Calculated properties

| compound | space group | functional | formation enthalpy [eV per atom] |
|---|---|---|---|
| Nb4Pd5Pt | Amm2 | r2SCAN meta-GGA | -0.38 |